Calculated properties

We ran LAK on r²SCAN geometries on an In atom (bonded to 5 O; 3.93 Å from the defect) at an O vacancy holding one H (charge -1; as H on metal; the missing O was bonded to 3 In and 1 Ga; nearest metals Ga at 1.7 Å, In at 1.9 Å, In at 2.4 Å, In at 2.5 Å and In at 3.6 Å) in amorphous indium gallium oxide with an atomic In:Ga ratio of 3:1 (remark: such values missed their lab check, which had only other elements; a learned potential made the glass; it may ionize in a larger cell; metals trap two of the electrons, and in HSE06 such forms are almost never as stable as charge +1) and found that its nuclear quadrupole interaction constant C_Q(¹¹⁵In) is 330 MHz.

When the acetic-acid-mediated cleavage of the Si-N bond of SiF<sub>3</sub>-NHSiH<sub>3</sub> in water (cluster model of silicon nitride) (with 3 extra explicit water molecules and 1 M etchant, via an associative route) is calculated with ωB97M-V/C-PCM//B3LYP-D4 (remark: this method missed its lab check; another of the molecules may react from a side branch more easily; ωB97M-V's Si-N barriers are far below those from measured etch rates), the common logarithm of the transition-state theory (TST) rate per bond per second in 1 molar etchant at 25 °C is 4.1.

We ran RPBE on r²SCAN geometries on Fe on the Ti site in tetragonal dititanium nitride (No. 136) and found that its Fe site moment, m(Fe) is 2.05 μB.

When W on Si's site near the interface of Si4O5N2 on Si(001) (1.4 Å into the amorphous Si4O5N2 from interface 2, at a site bonded to 1 N + 3 O) is calculated with r²SCAN (remark: one site in one model; shallow levels aren't counted; includes a wider rearrangement of the stack; its rebonding leaves an atom further out short of a bond), the energetically favored charge state with E<sub>F</sub> at the VBM of silicon is 1 e and the thermodynamically stable charge state for E<sub>F</sub> at the Si CBM is -1 e.

When the gas-phase ligand exchange Ni(CH3)Cl + Al(CH3)3 → Ni(CH3)2 + Al(CH3)2Cl is calculated with ωB97M-V//ωB97X-D3(BJ), the Eckart-barrier tunneling enhancement factor at the highest saddle point at 100 °C is 1, the Eckart-barrier tunneling enhancement factor at the highest saddle point at 200 °C is 1, the Eckart-barrier tunneling enhancement factor at the highest saddle point at 300 °C is 1 and the Eckart-barrier tunneling enhancement factor at the highest saddle point at 400 °C is 1.

We ran PBEsol ΔSCF on r²SCAN+rVV10 geometries on a surface Hf atom (bonded to 6 O and H; 1.6 Å below the adsorbate-free surface's top heavy atom; one of 2 alike) beside intact adsorbed BH3 on OH-terminated m-HfO<sub>2</sub>(-111) (terminal OH: 2.3 nm⁻², bridging OH: 2.3 nm⁻²) (θ = 0.76 nm⁻²) (remark: its lab check passed, but had no case like this; its calibration, in a metal, may not carry over; less sure for a transition metal in a compound) and found that its BE(Hf 4f7/2) relative to E<sub>vac</sub> of the surface prior to adsorption (single-line experimental calibration) is 21.20 eV.

We ran a mean-field microkinetic model on RPBE//rev-vdW-DF2 (worse than guessing on published processes) on thermal ALD of RuAl on Al/Ru-terminated RuAl(110) from [RuCl2(CO)3]2, then AlH(CH3)2 (doses: 10 Pa for 2 s then 100 Pa for 10 s, with 5 s purges) (remark: this model missed its lab check; growth from the precursor alone may be false; the model has no sink for the precursor's carbon, so any that stays limits growth; saturation is unsure, as dense layers rebuild the surface; no growth of RuAl, with solid C favoured; that may be false, as this functional puts deposition too far uphill) and found that its net Al GPC at 100 °C is 0.00 atoms/nm², its net Ru GPC at 100 °C is 0.00 atoms/nm², its net Al GPC at 200 °C is 0.00 atoms/nm², its net Ru GPC at 200 °C is 0.00 atoms/nm², its net Al GPC at 300 °C is 0.0060 atoms/nm² and its net Ru GPC at 300 °C is 0.00 atoms/nm².

We ran rev-vdW-DF2 on SiFI adsorbed on Co/Si-terminated CoSi2(110) (remark: this method missed its lab check) and found that its formation energy ΔE<sub>f</sub> with respect to gaseous HF, SiH<sub>4</sub>, HI and H<sub>2</sub> is -2.88 eV.